Computed values

Crystal & Space group & Case & Functional & Remark & Result \\
\hline
tetragonal YUO$_4$ & I4$_1$/amd & neutral interstitial Li atom, 24-atom cell, from the pure elements & optPBE-vdW & doubtful: it includes the strain energy of another functional's geometry & formation energy 0.16 eV \\
(11$\bar{2}$0) trigonal Cs$_2$PbF$_6$ surface & P$\bar{3}$m1 & 12.8 Å film & r2SCAN & - & surface formation energy 0.29 J/m² \\
wolframite-type NiMoO$_4$ & P2/c & Mo-site Bi, 1 in 8 & r2SCAN & not the ground state & total spin moment per cell 15 μ_B; largest local spin magnetic moment μ$_{spin}$ 1.635 μ_B \\
(010) monoclinic HfPtSi surface & P2$_1$/m & 3.9 Å film & r2SCAN & - & WF 4.49 eV \\
La2AsSb & P63/mmc & (11-20) surface, 8.8 Å film & MACE-MPA-0 (machine-learned potential) & - & surface formation energy 0.82 J/m² \\
trigonal Zn$_2$InSb$_2$ & P$\bar{3}$m1 & - & HSEsol+SOC & - & DOS within ~0.2 eV of E$_F$ 0.290 states/eV per atom \\
Sr$_4$Mg$_3$ & - & (110)-oriented slab, about 9 Å thick, with Zn for the outermost Mg & PBEsol & doubtful & DOS within ~0.2 eV of E$_F$ 0.811 states/eV per atom \\
orthorhombic Sr$_5$Bi$_3$O & Fmmm & Bi-site Sb (9-fold site), 1 in 12 & HSEsol & doubtful: the cells may differ in a second way, such as a distortion that only some of them made, so their differences needn't come from the stated change & DOS within ~0.4 eV of E$_F$ 0.166 states/eV per atom \\